DFT results

formula	symmetry	case	measured	theory	E_vac − E_CBM [eV]
ordered GaP0.5Sb0.5	-	(11-20) slab, ~8 Å thick ({110} of the parent cubic lattice), outermost Sb replaced by As	-	DFT-PBE	4.04
ZnP2 (zinc diphosphide)	-	(001) slab, thickness ≈ 14 Å, Sb substituted for the outermost P	-	AM05	2.78
(001)-oriented tetragonal barium peroxide surface	I4/mmm	10.4 Å thick	-	DFT-PBE	1.91
Ta2O5 (tantalum pentoxide)	Pmmn	(010) surface, 13.1 Å thick	Ta2O5 (phase not stated): electron affinity 3.2 eV	DFT-PBE	4.54